First-principles data

Al2InP2As (space group Cm) / MACE-MPA-0 (machine-learned potential) / Voigt–Reuss–Hill shear modulus: 35.77 GPa / VRH Young's modulus: 93.70 GPa / frequency of the highest optical mode at Γ in the computed cell: 410.5 cm⁻¹ / enthalpy of mixing ΔH_mix from the Cm end members In₃P₂As and Al₃P₂As: 19.91 meV atom⁻¹
trigonal ordered InAs₀.₅P₀.₅ (space group P3m1), substitutional cadmium impurity at the indium site (next to 1 As and 3 P), 1 in 18 / DFT-LDA (remark: doubtful: it includes the strain energy of another functional's geometry) / substitution energy E_sub: 0.83 eV
CrB-type SrSi (space group Cmcm), (001) surface, 16.2 Å film / PBE+rVV10L (remark: doubtful: it includes the strain energy of another functional's geometry) / surface energy: 0.72 J m-2
WMoSe₂Te₂, ultrathin sheet / DFT (PBEsol) / hole effective mass (harmonic mean over directions): 0.637 m0